r²SCAN predicts that In3PAs2 in Pm has a θ_D from the mean sound velocity of 264.8 K.